DFT results

Compound & Symmetry & Functional & Density of states within about 0.4 eV of the Fermi level [states/eV per atom] \\
\hline
VNiSi & Pnma, orthorhombic & AM05 & 0.800 \\